Calculated properties

HSE06 on r2SCAN geometries predicts that an O atom (of a hydroxyl; neighbours Ga at 1.87 Å (which has 4 O), Zn at 2.01 Å (4 O); H at 0.969 Å; 0.97 Å from the defect) at interstitial H (charge -1; as a hydroxyl; nearest metals Ga at 2.4 Å, Zn at 2.5 Å, Zn at 2.9 Å, Zn at 2.9 Å and Ga at 3.1 Å) in amorphous InGaZnO4 (cooled at 3 K/ps) (remark: such values missed their lab check; a learned potential made the glass; metals trap two of the electrons, and in HSE06 such forms are almost never as stable as charge +1) has a C_Q (e²qQ/h) of ¹⁷O of -7.05 MHz and an asymmetry η<sub>Q</sub> of the quadrupole coupling tensor of 0.77.